DFT results

Au$_3$AgGe in No. 15 by HSE06 hybrid DFT → theoretical E$_{gap}$ 0.00 eV
Co2Al3 in I4/mmm, at 4.5 GPa by HSE06 hybrid DFT → electronic density of states near the Fermi level (within about 0.2 eV) 0.193 states/eV per atom, spin polarization around the Fermi energy 39.62 %, largest atomic spin magnetic moment 0.902 μ_B